tetragonal Rh<sub>3</sub>In [No. 139]
functional: rev-vdW-DF2
average DOS within approximately ±0.2 eV of the Fermi level: 1.086 states/eV per atom
average v<sub>F</sub>: 1.900 10⁵ m/s

orthorhombic ScV<sub>5</sub> [No. 65], at the lattice parameters of ScMo<sub>5</sub>
functional: GGA-PBEsol
average DOS within approximately ±0.2 eV of the Fermi level: 1.603 states/eV per atom

hexagonal ZrCuIn [No. 186]
functional: GGA-PBEsol
average DOS within approximately ±0.2 eV of the Fermi level: 0.321 states/eV per atom
shear modulus (VRH average): 64.83 GPa
modulus of elasticity (Hill average): 163.4 GPa
elastic tensor component C<sub>11</sub>: 205.6 GPa
elastic tensor component C<sub>12</sub>: 92.80 GPa
elastic tensor component C<sub>13</sub>: 70.72 GPa

tetragonal MgCoGe [No. 129], +1.5% biaxial strain parallel to (001)
functional: DFT-LDA
average DOS within approximately ±0.2 eV of the Fermi level: 0.718 states/eV per atom
strain-induced change in total energy: 3.865 meV atom⁻¹
mean biaxial stress (tension positive): 2.568 GPa

tetragonal HfNi<sub>2</sub>Si<sub>2</sub> [No. 139], at the lattice parameters of TiNi<sub>2</sub>Si<sub>2</sub>
functional: HSE
average DOS within approximately ±0.2 eV of the Fermi level: 0.406 states/eV per atom

tetragonal CaAgSi<sub>3</sub> [No. 107]
functional: r²SCAN
average DOS within approximately ±0.2 eV of the Fermi level: 0.204 states/eV per atom
direction-averaged Drude plasma frequency: 5.682 eV
basal-plane Drude plasma energy ħω_p: 6.732 eV
bare c-axis plasma frequency ω<sub>p</sub>,c: 2.492 eV
ρ<sub>0λ</sub> averaged over transport directions: 17.25 10⁻¹⁶ Ω m²
basal-plane ρλ: 12.72 10⁻¹⁶ Ω m²

tetragonal Ir<sub>2</sub>CoGa [No. 123]
functional: PBEsol+SOC
remark: not the ground state
average DOS within approximately ±0.2 eV of the Fermi level: 1.294 states/eV per atom
maximum spin magnetic moment on a single atom: 1.096 μB
largest absolute orbital contribution to an atom's magnetic moment: 0.060 μB

tetragonal MgTa<sub>2</sub>Ti [No. 123]
functional: r²SCAN
average DOS within approximately ±0.2 eV of the Fermi level: 0.963 states/eV per atom
average v<sub>F</sub>: 2.802 10⁵ m/s

tetragonal NbTiSb [No. 129]
functional: DFT-LDA
average DOS within approximately ±0.2 eV of the Fermi level: 0.787 states/eV per atom

orthorhombic Y<sub>2</sub>PtCu [No. 38], at the lattice parameters of La<sub>2</sub>PtCu
functional: r2SCAN+SOC
average DOS within approximately ±0.2 eV of the Fermi level: 0.680 states/eV per atom

cubic IrPdCuAl [No. 216], +1% strain along [110], no Poisson relaxation
functional: GGA-PBEsol
average DOS within approximately ±0.2 eV of the Fermi level: 0.381 states/eV per atom
average v<sub>F</sub>: 5.363 10⁵ m/s
strain-induced change in total energy: 1.429 meV atom⁻¹
uniaxial stress σ (positive in tension): 3.401 GPa

orthorhombic IrPt<sub>2</sub>Al<sub>3</sub> [No. 65], at the lattice parameters of IrCu<sub>2</sub>Al<sub>3</sub>
functional: HSE
average DOS within approximately ±0.2 eV of the Fermi level: 0.332 states/eV per atom

tetragonal TiSn [No. 139]
functional: rev-vdW-DF2
average DOS within approximately ±0.2 eV of the Fermi level: 0.985 states/eV per atom
average v<sub>F</sub>: 3.105 10⁵ m/s

hexagonal HfNiP [No. 187], -2.4% biaxial strain parallel to (0001)
functional: r2SCAN+SOC
average DOS within approximately ±0.2 eV of the Fermi level: 0.482 states/eV per atom
average v<sub>F</sub>: 4.737 10⁵ m/s
strain-induced change in total energy: 23.34 meV atom⁻¹
mean biaxial stress (tension positive): -11.51 GPa

monoclinic vanadium diphosphide (VP<sub>2</sub>) [No. 12]
functional: r²SCAN
average DOS within approximately ±0.2 eV of the Fermi level: 0.132 states/eV per atom

tetragonal Ru<sub>2</sub>IrSi<sub>3</sub> [No. 123]
functional: DFT-LDA
average DOS within approximately ±0.2 eV of the Fermi level: 0.508 states/eV per atom